Simulation summary

DFT-HSE06 predicts that a pair made of the iron interstitial and zinc on a lattice site (Fe_{i}–Zn_{Si}) in diamond cubic Si (charge -1, spin 3/2, about C3v symmetry, nucleus: Si with 4 Si at 2.34 to 2.37 Å, 4.44 Å from the atom with the most spin, mean of 6 alike) (remark: the isotropic part lacks core polarization) has an isotropic hyperfine constant a(²⁹Si) of -2.91 MHz and a ²⁹Si anisotropic HFCC A_aniso (A∥ = A_iso + 2A_aniso) of -0.30 MHz.

PBEsol on HSE06 geometries predicts that a pair made of a carbon vacancy and germanium at the silicon position (V_{C}–Ge_{Si}) in 4H-SiC (4H polytype, charge +1, spin 1/2, on the hexagonal site of Si and the quasi-cubic site of C, about Cs symmetry, nucleus: Si with 3 C at 1.85 to 1.90 Å, with the most spin, mean of 2 alike) (remark: the isotropic part lacks core polarization) has an isotropic hyperfine constant a(²⁹Si) of -122 MHz and a ²⁹Si anisotropic HFCC A_aniso (A∥ = A_iso + 2A_aniso) of -16.0 MHz.

r²SCAN on HSE06 geometries predicts that a pair made of boron at the silicon position and arsenic at the silicon position (B_{Si}–As_{Si}) in low quartz (SiO2) (charge +1, spin 1/2, about C1 symmetry, nucleus: Si with 4 O at 1.59 to 1.70 Å, 1.7 Å from the atom with the most spin) (remark: HSE06, which gave the structure, may spread the hole too far; the isotropic part lacks core polarization) has an isotropic hyperfine constant a(²⁹Si) of 20.2 MHz and a ²⁹Si anisotropic HFCC A_aniso (A∥ = A_iso + 2A_aniso) of -0.47 MHz.

DD-PBE0 on HSE06 geometries gives zirconium at the silicon position (Zr_{Si}) in β-Si3N4 (space group P63/m, #176) (charge -1, spin 1/2, about Cs symmetry, nucleus: Si with 4 N at 1.67 to 1.76 Å, 2.93 Å from the atom with the most spin, mean of 2 alike) (remark: the isotropic part lacks core polarization) an isotropic hyperfine constant a(²⁹Si) of -1.24 MHz and a ²⁹Si anisotropic HFCC A_aniso (A∥ = A_iso + 2A_aniso) of -3.98 MHz.